Calculated properties

1. amorphous SiOCN with 11% H (modelled as Si40O40N18C10H14), one HF molecule, at one cell's bottleneck, in a ring of 7 Si, 2 N and 5 O atoms, centred 1.57 Å from the nearest atom of the undisturbed glass, closest contact H to O 1.43 Å, at the transition state: r²SCAN+rVV10 (remark: the glass is a bond-switching model; for the intact gas, which may also react with the glass) Bader charge of the molecule -0.06 e, bond length in the molecule 0.967 Å, largest displacement of an atom of the glass 1.47 Å, strain energy of the glass 0.79 eV
2. CF2 adsorbed on amorphous SiO2 with 2.1 OSiMe3 and 2.1 OH per nm², coverage 0.69 per nm², reacted: CHF2 (with H from the surface, on C): HSE06-D3//r²SCAN+rVV10 (remark: not checked against measurements; one small patch, and a learned potential made the glass; the surface is metastable, as it has a lower form; other products may be lower) reactive adsorption energy from the gas (negative if exothermic) -2.88 eV
3. amorphous In-Zn-O with In:Zn = 1:5, metal atom (of those within 4 Å) whose 1s level changes most at an O vacancy (charge +2): r²SCAN ΔSCF (remark: not checked against measurements; a learned potential made the glass; some sites include a lasting rearrangement of the glass) scatter (1σ) of the core-level Zn 2p binding-energy shift (over 7 sites where that is Zn) 0.39 eV
4. gas-phase dissociation AlMe2(tBu)⁻ → AlMe2⁻ + tBu: ωB97M-V//ωB97X-D3(BJ) (remark: not checked against measurements; the ion is at best metastable) dissociation energy at 0 K 2.10 eV
5. Gd-doped wurtzite AlN with Gd on 33.3% of cation sites, (0001) film, equibiaxial strain -2%, one SQS realization (Al32Gd16N48), lowest unconstrained path found for polarization switching in 48 f.u.: HSE06 on r²SCAN+rVV10 geometries (remark: 4f levels left out) calculated band gap (at the transition state) 3.75 eV
6. Al(CH3CH(CH2)CH3)2(CH2CHCH2) adsorbed on Al/Co-terminated CoAl(110): detailed balance with unit sticking on rev-vdW-DF2 (remark: this method missed its lab check on binding energies; a bond is so stretched that an adsorbate may be little more than its pieces; the program warned about an electronic state; some starts fell apart, so it may be short-lived) log10 of the desorption rate constant in s⁻¹ (200 °C) -14.3, log10 of the desorption rate constant in s⁻¹ (300 °C) -8.4, log10 of the desorption rate constant in s⁻¹ (400 °C) -4.3
7. a single Ir adatom on Ti(0001) under 1.5% of biaxial tension: PBEsol distance to the nearest Ti atom (at its lowest site) 2.37 Å, height above the clean surface's outermost atom (at its lowest site) 1.62 Å, magnitude of its Hirshfeld spin moment (at its lowest site) 0.00 μB
8. methylated silica glass (SiCOH) with three Si atoms for every two methyl groups (simulation cell Si27C18O45H54), reaction Si-O + HF → Si-F + H-O of one molecule with one Si-O bond, for one 1.63 Å Si–O bond selected for low transition-state energy, attacked Si coordinated by 3 O and 1 C, leaving O by 2 Si, Si–O–Si angle 134°: transition-state theory on r²SCAN+rVV10 (remark: not checked against measurements; the glass is a bond-switching model; the highest of 2 saddles; no tunnelling or back reaction) log10 of the prefactor in s⁻¹ (including the zero-point term, 25 °C) 13.1, log10 of the rate constant in s⁻¹ (once the molecule is beside the bond, 400 °C) 5.0, log10 of the rate per bond in s⁻¹ (in equilibrium with the gas at 1 bar, 400 °C) 1.1, log10 of the prefactor in s⁻¹ (including the zero-point term, 400 °C) 12.5, log10 of the rate constant in s⁻¹ (once the molecule is beside the bond, 900 °C) 8.0, log10 of the rate per bond in s⁻¹ (in equilibrium with the gas at 1 bar, 900 °C) 3.0
9. COS/Cu(111), clean surface, molecular adsorption, coverage 1.14 nm⁻²: r²SCAN+rVV10 (remark: at best metastable, as a reacted form is lower in r2SCAN+rVV10) net Bader charge on the adsorbate -0.01 e, work function change on adsorption -0.38 eV
10. N2H4/Ir(111), clean surface, molecular adsorption, coverage 0.98 nm⁻²: rev-vdW-DF2 (remark: the same calculation in r2SCAN+rVV10 missed its lab check) adsorption energy (negative if bound) -1.64 eV
11. InGaZnO4 (P2/m), Al_Ga-Si_Ga, Ga and Zn ordered in rows, charge +1, C1 but nearly Cs symmetry, local vibrational mode: the 3rd highest of 6: r2SCAN share of the mode's kinetic energy (on an O 1.67 Å from the defect's Si) 0.62, share of the mode's kinetic energy (on the defect's Si) 0.16, share of the mode's kinetic energy (on an O 1.74 Å from the defect's Al) 0.05, share of the mode's kinetic energy (on the defect's Al) 0.04, share of the mode's kinetic energy (on an O 1.66 Å from the defect's Si, the higher in share of 2 such) 0.04, share of the mode's kinetic energy (on an O 1.66 Å from the defect's Si, the lower in share of 2 such) 0.04
12. cubic SrTiO3 (Pm-3m), Sb on Ti's site, with the pure elements as reservoirs: rev-vdW-DF2 with HSE06 band edges (remark: not checked against measurements) formation energy with Fermi level in mid gap 5.09 eV, most stable charge with Fermi level in mid gap 1 e
13. NbAs (I4_1md), unsupported nanowire of diameter 1.29 nm with its axis along [110], made, 36 atoms per unit cell, composition Nb18As18, T = 300 K, transport along the wire axis: PBEsol on rescaled r²SCAN geometries (remark: not checked against measurements; partly reconstructed from the ideal cut; the k-mesh may miscount a channel) ballistic conductance (Fermi level shifted by -0.2 eV) 5.54 G₀, ballistic conductance (Fermi level shifted by -0.1 eV) 5.44 G₀, ballistic conductance (Fermi level shifted by +0.1 eV) 4.03 G₀, ballistic conductance (Fermi level shifted by +0.2 eV) 4.29 G₀
14. a-InGaZnO (In:Ga:Zn = 1:1:2), In atom (neighbours O at 2.08, 2.12, 2.17 and 2.42 Å; H at 1.73 Å; nearest metal Zn at 3.05 Å; 1.73 Å from the defect) at an O vacancy holding two H (charge 0; as two H on metals; the missing O was bonded to 3 In and 1 Zn; nearest metals In at 2.1 Å, Zn at 2.3 Å, In at 2.5 Å, In at 2.6 Å and Zn at 3.4 Å): HSE06 on r²SCAN geometries (remark: such values missed their lab check, which had only other elements; a learned potential made the glass; includes a lasting rearrangement of the glass) quadrupole coupling C_Q of ¹¹⁵In -469 MHz, field-gradient asymmetry η 0.65
15. anatase cell of 16 TiO2 units with 1 Al and 1 V occupying Ti positions, most stable ordering identified (P1), optimized at zero stress, undistorted anatase axes labeled so that a ≤ b, single-domain state at 0 K and fixed strain: LDA (remark: the same calculation in r2SCAN+rVV10 missed its lab check; seems to include a switch that may be irreversible; the cell is polar, so this may be a frozen ferroelectric's response) permittivity between fields of ±1 MV/cm (along a) 86.7, polarization induced by 1 MV/cm (along a, in the stiffer sense) 4.20 μC/cm², energy density stored at 1 MV/cm (along a, in the stiffer sense) 2.05 J/cm³, polarization induced by 1 MV/cm (along a, in the softer sense) 10.99 μC/cm², energy density stored at 1 MV/cm (along a, in the softer sense) 2.60 J/cm³
16. TiSi (Pnma), 0.2 at.% Ti-rich: PBEsol + dilute-defect thermodynamics (remark: the same calculation in r2SCAN missed its lab check on diffusion in compounds; a lower path may exist) effective activation energy at 300 °C of diffusion by the Si antisite-vacancy pair, formation plus migration (along a) 13.82 eV, effective activation energy at 300 °C of diffusion by the Ti antisite-vacancy pair, formation plus migration (along a) 2.93 eV
17. ligand substitution [Co(H2PO4)(H2O)5]⁺ + H2PO4⁻ → [Co(H2PO4)2(H2O)4] + H2O in aqueous solution, ligand, in any protonation state: phosphate: PBE0-D3(BJ)/SMD//B3LYP-D4 with no outer waters (remark: the same calculation in ωB97M-V/SMD missed its lab check; the method's mean absolute error on like measurements is 8.8 log units) log10 of the binding constant at 25 °C 7.7
18. the gas-phase ion-pair formation e⁻ + Mo(NtBu)(NH2) → Mo(NH2)⁻ + NtBu⁺ (rearranged) + e⁻: r²SCAN-D4//ωB97X-D3(BJ) (remark: not checked against measurements) thermochemical threshold energy at 0 K 10.07 eV
19. H2S adsorbed on β-Si3N4(0001) with 6.0 OH and 6.0 NH per nm², coverage 0.67 per nm², intact: rev-vdW-DF2//r²SCAN+rVV10 (remark: not checked against measurements; the surface is metastable, as it has a lower form) adsorption energy (negative if bound) -0.30 eV
20. pristine W(110), inhibitor layer of butylsilane (bound by SiH3(nBu) → SiC4H11* + ½ H2), in-plane cell area 1.48 nm²: RPBE//r²SCAN+rVV10 (remark: r2SCAN+rVV10 missed its lab check on layers' densities and losses) reaction energy per added molecule (from 0 to 0.7 per nm²) -1.50 eV, reaction energy per added molecule (from 0.7 to 1.3 per nm²) -1.71 eV, reaction energy per added molecule (from 1.3 to 2 per nm²) -1.41 eV, reaction energy per added molecule (from 2 to 2.7 per nm²) -1.18 eV, reaction energy per added molecule (from 2.7 to 3.4 per nm²) -1.75 eV, reaction energy per added molecule (from 3.4 to 4 per nm²) -2.57 eV
21. gas-phase dissociative electron attachment e⁻ + ZrCpCl3 → ZrCpCl2⁻ + Cl: r²SCAN-D4//ωB97X-D3(BJ) (remark: not checked against measurements; a ground state's spin is unsure) thermochemical threshold energy at 0 K 3.77 eV
22. amorphous In-Ga-Zn oxide (In:Ga:Zn = 1:3:2), Ga atom (bonded to 4 O; 3.12 Å from the defect) at an O vacancy holding one H (charge -1; as H on metal; the missing O was bonded to 1 In and 2 Ga; nearest metals Ga at 1.8 Å, Ga at 2.0 Å, Ga at 2.8 Å, In at 3.0 Å and Zn at 3.3 Å): HSE06 on r²SCAN geometries (remark: such values missed their lab check; a learned potential made the glass; metals trap two of the electrons, and in HSE06 such forms are almost never as stable as charge +1; includes a lasting rearrangement of the glass) quadrupole coupling C_Q of ⁷¹Ga 17.8 MHz
23. first transition state in the aqueous cleavage of the B-N bond of B(OH)2-NHB(NH2)2 (a cluster model of boron nitride) by HF, 3 further explicit waters, etchant at 1 mol/L, associative path; at this point: B-F forms: B3LYP-D4/C-PCM B-N distance (bond to the leaving group) 1.534 Å, magnitude of the imaginary frequency 47 cm-1, B-F distance (forming bond) 2.479 Å, angle between the forming bond and the bond to the leaving group 84 degrees
24. gaseous Hf(C5H5)2(CH6B)2 (CH6B has SMILES [BH3-]C), from the crystal with space group Pna21, 4 formula units per primitive cell, hypothetical packing copied from the Zr analogue: rev-vdW-DF2 dipole moment 4.75 D, mean Hf-C bond length 2.508 Å, mean Hf-B bond length 2.549 Å
25. the gas-phase reaction GeH3(OEt) → GeH3(OH) + C2H4: transition-state theory on r²SCAN-D4//PBE0-D3(BJ) (remark: not checked against measurements) log10 of the high-pressure rate constant in s⁻¹ (200 °C) -13.4, log10 of the high-pressure rate constant in s⁻¹ (300 °C) -8.7, log10 of the high-pressure rate constant in s⁻¹ (400 °C) -5.3
26. ordered Hf0.5Zr0.5O2 (Pc), C_O-Si_Hf, polar orthorhombic phase, Hf and Zr in alternate (001) planes, charge -2, on the O site with 2 Hf at 2.13 to 2.25 Å and 2 Zr at 2.13 to 2.26 Å, atom: Zr with 6 O at 2.11 to 2.40 Å and 1 C at 2.17 Å, 2.2 Å from the defect: r²SCAN ΔSCF (remark: such values missed their lab check, which had only other elements) core-level Zr 3d binding-energy shift (relative to the perfect crystal) -1.35 eV, initial-state part of the Zr 3d shift (relative to the perfect crystal) -0.97 eV, final-state (screening) part of the Zr 3d shift (relative to the perfect crystal) -0.38 eV
27. HCN adsorbed on N-terminated ε-TaN(10-11): optB88-vdW//rev-vdW-DF2 (remark: the same calculation in rev-vdW-DF2 missed its lab check) adsorption energy (negative if bound) -3.25 eV, formation energy (against CH4(g), NH3(g) and H2(g)) -0.15 eV
28. beta-ZrF4 (100), reaction Zr* + 4 F* + Htfac(g) → Zr vacancy + ZrF3(tfac)(g) + HF(g) (tfac = trifluoroacetylacetonate) at a top Zr atom (originally bonded to 6 F), 1.54 nm² slab cell: ωB97M-V//r²SCAN+rVV10 (remark: r2SCAN+rVV10 missed its lab check on which materials etch) overall reaction energy per atom removed 3.29 eV
29. isolated neutral Cr–W atom pair, lowest electronic state found, unrestricted calculation: scalar-relativistic MP2 (remark: less sure, as one determinant describes the pair poorly; unlike r2SCAN's) net number of unpaired spins (1.8 Å apart) 2
30. the reaction CH2C(CH)OH* → CH2C(CH)O* + H* on Ru(10-11): optB88-vdW//rev-vdW-DF2 (remark: the same calculation in rev-vdW-DF2 missed its lab check) activation barrier from the adsorbed reactant 0.72 eV
31. gaseous Al(CH3CH(CH2)CH3)2Cl, 10 Pa in N2 diluent (100 Pa): unimolecular rate theory on CCSD(T)//PBE0-D3(BJ) (remark: the same calculation in ωB97M-V missed its lab check on main-group rates) log10 of the total one-step unimolecular decomposition rate in s⁻¹ (100 °C) -4.0, log10 of the total one-step unimolecular decomposition rate in s⁻¹ (200 °C) -0.4, log10 of the total one-step unimolecular decomposition rate in s⁻¹ (300 °C) 1.9, log10 of the total one-step unimolecular decomposition rate in s⁻¹ (400 °C) 3.6, temperature at which the total one-step unimolecular decomposition rate reaches 0.01 s⁻¹ 150 °C
32. wurtzite AlN with 50% Sc on the cation sublattice, the Sc atoms occupying only every other basal plane, unstrained single-domain Al24Sc24N48 supercell: r²SCAN+rVV10 (remark: functionals disagree widely) piezoelectric constant d33 20.5 pm/V, piezoelectric constant d33,f of a clamped film (along c) 9.61 pm/V